First-principles data

fluorinated monoclinic HfO2(001), with 7.6 bridging F per nm², Hf atom (bonded to 3 N and 5 C, and to O and F of the surface) of intact adsorbed HfCp(NMe2)3, coverage 0.95 per nm² / PBEsol ΔSCF on r2SCAN+rVV10 geometries (remark: its lab check passed, but had no case like this; one of several forms of this termination; the surface is metastable, as it has a lower form; less sure for a transition metal in a compound) / EB(Hf 4f7/2) − EB(substrate Hf 4f7/2): -0.43 eV